Simulation summary

Task: estimate the r2SCAN+SOC result for the rhombohedral Ti₂VMo₂(0001) surface in R-3m (4.5 Å thin film).
Answer: work function φ 3.55 eV

Task: estimate the HSE06 hybrid DFT result for a sheet of Zr3TiTe8.
Answer: work function φ 4.84 eV

Q: What does HSE06 hybrid DFT give for the tetragonal Fe₄CoPt₂Ni(110) surface in P4mm (5.7 Å thin film)?
A: The work function φ is 4.74 eV.

Q: What does r2SCAN meta-GGA give for the monoclinic Ga₅Al₇(100) surface in C2/m (13.1 Å thin film)?
A: The work function φ is 4.28 eV.

Task: estimate the HSE06 hybrid DFT result for a (010) film of Mg2CuNiGe2 (about 12 Å thick ({001} on the underlying tetragonal axes)).
Answer: work function φ 3.74 eV

Q: What does GAM give for the (110) surface of CoPt2 in I4/mmm (3.8 Å film)?
A: The work function φ is 5.09 eV.

Task: estimate the HISS result for a (001) film of Ti2Rh3 (about 8 Å thick, with Ni for the outermost Rh).
Answer: work function φ 5.19 eV

Q: What does r2SCAN+SOC give for the tetragonal La₃Si₂C₂(100) surface in I4/mmm (7.6 Å thin film)?
A: The work function φ is 3.08 eV.

Task: estimate the r2SCAN meta-GGA result for the (11-20) surface of SrMgAu2Ge2 in P-3m1 (11.1 Å film).
Answer: work function φ 3.90 eV

Q: What does TM give for the (10-11) surface of Ta2W in P-3m1 (9.2 Å film)?
A: The work function φ is 3.50 eV.

Q: What does DFT (PBEsol) give for the orthorhombic RuCrO₄(100) surface in Cmmm (12.6 Å thin film) (remark: doubtful)?
A: The work function φ is 5.35 eV.

Task: estimate the HSE12 result for the triclinic Ag₄Al₅(100) surface in P-1 (16.1 Å thin film).
Answer: work function φ 4.10 eV

Q: What does EV93 give for the monoclinic AuNi₃Sn₃(010) surface in Cm (6.0 Å thin film)?
A: The work function φ is 3.96 eV.

Q: What does DFT (PBEsol) give for the orthorhombic Ag₃GaAl₂(010) surface in Pmmn (4.4 Å thin film) (remark: doubtful)?
A: The work function φ is 4.40 eV.

Q: What does HSE06 hybrid DFT give for a (10-10) film of Mg3Y3Pd2Au (about 13 Å thick (on the ordered crystal's own axes), with Sc for the outermost Y)?
A: The work function φ is 3.34 eV.

Task: estimate the DFT (PBEsol) result for a 2D form of NbWS₃Se (remark: doubtful).
Answer: work function φ 5.86 eV

Q: What does r2SCAN meta-GGA give for the (110) surface of HfIrSn in F-43m (8.9 Å film)?
A: The work function φ is 4.09 eV.

Task: estimate the DFT (PBEsol) result for the trigonal Hf₂ZrC₂N(11-20) surface in P3m1 (8.1 Å thin film).
Answer: work function φ 3.41 eV

Task: estimate the HSE06 hybrid DFT result for the (110) surface of Ti5MoZn4 in P4/mmm (6.7 Å film).
Answer: work function φ 4.41 eV

Q: What does HISS give for the tetragonal NbNiSi₂(100) surface in P4/nmm (8.9 Å thin film) (remark: doubtful)?
A: The work function φ is 4.64 eV.

Q: What does DFT (PBEsol) give for the rock-salt plutonium monoantimonide(001) surface (6.2 Å thin film)?
A: The work function φ is 4.52 eV.

Q: What does r2SCAN meta-GGA give for phosphorus substituting for selenium (PSe) (next to 1 Nb and 2 Ti) in a sheet of Nb₂TiSe₆ (1 out of 18)?
A: The work function φ is 5.15 eV.

Task: estimate the HSE06+D3(BJ) result for a 2D form of tetragonal TaSiTe in P4/nmm (3 layers thick).
Answer: work function φ 4.26 eV

Task: estimate the DFT (PBEsol) result for the (100) surface of PdAuAg in C2 (4.6 Å film) (remark: doubtful).
Answer: work function φ 5.22 eV

Q: What does r2SCAN meta-GGA give for a sheet of ZrSnTeS3 (remark: doubtful)?
A: The work function φ is 5.66 eV.

Task: estimate the r2SCAN meta-GGA result for the (110) surface of NbPt4Pd2 in C2/m (10.7 Å film).
Answer: work function φ 5.07 eV

Q: What does DFT (PBEsol) give for the tetragonal Mg₂Zn₂Al(100) surface in P4/mbm (13.2 Å thin film)?
A: The work function φ is 3.83 eV.

Task: estimate the r2SCAN+rVV10 result for the (11-20) facet of hexagonal chromium dinitride (CrN₂) in P-6m2 (5.4 Å thin film) (remark: doubtful).
Answer: work function φ 3.45 eV

Task: estimate the DFT-LDA result for the (001) surface of Pd8AuSn2 in C2/m (12.1 Å film).
Answer: work function φ 4.83 eV

Task: estimate the r2SCAN meta-GGA result for the tetragonal Ta₄Rh₅(100) surface in I4/mmm (16.8 Å thin film).
Answer: work function φ 4.31 eV

Task: estimate the DFT (PBEsol) result for the tetragonal CaRuNiSi₂(100) surface in I-4m2 (5.9 Å thin film).
Answer: work function φ 4.25 eV

Task: estimate the optB86b-vdW result for the rhombohedral Nb₄W₃(0001) surface in R-3m (19.4 Å thin film).
Answer: work function φ 4.29 eV